Computed values

PdTe5 (space group P2/m), Pb replacing Pd (Pb_Pd), 1 in every 4 substituted / HSE06 / density of states within about 0.4 eV of the Fermi level 0.373 states/eV per atom
Al2InYN4 (space group I-4), neutral In vacancy (V_In), 40-atom simulation cell / r2SCAN+rVV10 / net spin moment of the cell 3 μB / largest spin moment on one atom 0.491 μB
CuNi8Co4(100) surface (space group C2/m), 11.6 Å slab / r2SCAN+rVV10 / work function 4.41 eV
beta-Lu2Si2O7, Nb replacing Si (Nb_Si), 1 in every 6 substituted / PBEsol (remark: doubtful: two programs disagree under PBEsol) / largest spin moment on one atom 0.410 μB